ordered Sn0.375Si0.5Ge0.125 [Cm, #8] by GGA-PBEsol (remark: doubtful: it includes the strain energy of another functional's geometry) -> energy relative to the composition-weighted average of Sn3Ge5 and Sn3Si5 in their Cm forms 4.061 meV atom⁻¹